Calculated properties

| Crystal | System | Functional | Remark | Result |
|---|---|---|---|---|
| amorphous Ta₂O₅ with 4.7 OH/nm² | H2O adsorbed on a full inhibitor layer of (dimethylamino)trimethylsilane (bound by SiMe3(NMe2) + H* → SiC3H9* + C2H7N; 3.9 per nm²), 1.27 nm² supercell | r2SCAN+rVV10 | one patch of a glass that a learned potential made; the slab has a lower form | adsorption-induced change in cell dipole moment, positive with the positive end outward 0.07 e Å; shift in the adsorption energy due to zero-point vibrations 0.11 eV; ΔS_ads (harmonic, 250 °C, 1 bar) -152 J/(mol K) |
| gaseous N,N'-diisopropyl-N'',N''-dimethylguanidine (Hguan) | C atom (bonded to 3 H and C; C-C 1.52 Å; one of 2 alike), molecule in vacuo | PBEsol ΔSCF on r2SCAN+rVV10 geometries | - | C 1s binding energy (referenced to the vacuum level, calibrated to one measured line) 289.92 eV; ΔBE(C 1s) vs. gas-phase CH₄ (reference C bonded to 4 H) -0.92 eV |
| reaction Ru(tmm)* + O* → Ru(CH2C(CH)CH2)* + OH* on Ru(10-11) | tmm: trimethylenemethane | optB88-vdW//rev-vdW-DF2 | the same calculation in rev-vdW-DF2 missed its lab check | E_act vs. separately adsorbed reactants 1.46 eV |
| bare Cu(111) surface | reaction Hf(NEtMe)4 → C12H31HfN4* + H* (by C-H scission; Hf(NEtMe)4 = tetrakis(ethylmethylamido)hafnium) at a full inhibitor layer of butanethiol (bound by BuSH → C4H9S* + ½ H2; 6.1 per nm²), less one molecule per cell,, 1.48 nm² supercell | r2SCAN+rVV10 | an unconfirmed saddle | QTAIM charge of the reacting C atom at the transition state -0.18 e; QTAIM charge of the reacting H atom at the transition state -0.05 e |
| a-InGaZnO₄ obtained at a quenching rate of 270 K ps⁻¹ | Zn atom (bonded to 4 O and 1 H; to 4 O without the defect; 1.82 Å from the defect) at interstitial H (charge -1; as H on metal; nearest metals Ga at 1.7 Å, Zn at 1.8 Å, Zn at 2.6 Å, In at 3.0 Å and Ga at 3.1 Å) | HSE06 on r2SCAN geometries | such values missed their lab check; a learned potential made the glass; usually not the lowest form at this charge | zinc-67 quadrupolar coupling C_Q 20.7 MHz |
| α-cristobalite SiO₂(101) surface with 4.9 single silanol groups per nm² | C atom (in C9H23HfN2O; bonded to 2 H, N and C; one of 2 alike) of the adsorbed product of the step O-Hf(NEtMe)3* + iPrOH → O-Hf(NEtMe)2(OiPr)* + HNEtMe (earlier: Hf(NEtMe)4 binds at O-H and loses NEtMe as HNEtMe), at a coverage of 0.61/nm² | HSE06 ΔSCF on r2SCAN+rVV10 geometries | its lab check passed, but had no case like this; the product may have lower forms | C 1s binding energy (referenced to the vacuum level of the adsorbate-free surface, calibrated to one measured line) 290.62 eV |
| slab model of the monoclinic Hf₀.₅Zr₀.₅O₂ (1̄01) surface (P21/c, free-standing, 5 cation layers) | plane-by-plane Hf/Zr ordering, uncovered surfaces | one-shot HSE06 on r2SCAN+rVV10 orbitals and geometries | not checked against measurements | surface energy (mean of both faces) 1.41 J/m²; total energy relative to the bulk m-phase (P21/c) 616.1 meV per cation |
| diamond cubic silicon | N–N complex (Nᵢ–Nᵢ), C2h center carrying a charge of 0 | DFT-r2SCAN | - | average N–Si bond length (3 bonds) for the second of the defect's two N atoms (64-site supercell, single k-point) 1.739 Å; mean N–Si distance (one N of the defect pair to 3 Si neighbours, 64-site cell, 1 k-point) 1.739 Å; total spin moment m_spin 0 μ_B |